r2SCAN predicts that Li3Ac2InPb4 (P-4m2) has a mean Bader charge (Li) of 0.85 e, a mean Bader charge (Ac) of 1.60 e, a mean Bader charge (In) of -0.15 e and a mean Bader charge (Pb) of -1.40 e.
r2SCAN predicts that Ni5GaSb (P4/mmm) has a mean Bader charge (Ni) of -0.13 e, a mean Bader charge (Ga) of 0.44 e and a mean Bader charge (Sb) of 0.21 e.